DFT results

Hf2Zr2CN3 [P3m1]
functional: r2SCAN meta-GGA
electrical resistivity at 300 K: 25.2 μΩ-cm

In2Al4P3Sb3 [P3m1], -3% biaxial strain in the (11-20) plane
functional: MACE-MPA-0 (machine-learned potential)
remark: without LO-TO splitting
maximum zone-center phonon frequency (no LO-TO splitting): 430 cm⁻¹

LaCo2Si [R-3m]
functional: DFT (PBEsol)
average DOS within approximately ±0.2 eV of the Fermi level: 0.889 states/eV per atom
average electron speed at the Fermi level: 2.507 10⁵ m/s
Voigt–Reuss–Hill shear modulus: 35.08 GPa
aggregate Young's modulus Y (VRH): 94.11 GPa
elastic stiffness coefficient c11: 175.2 GPa
elastic stiffness coefficient c12: 46.70 GPa

In4PAs2Sb [R3m]
functional: GFN1-xTB (tight binding)
remark: without LO-TO splitting
maximum zone-center phonon frequency (no LO-TO splitting): 327 cm⁻¹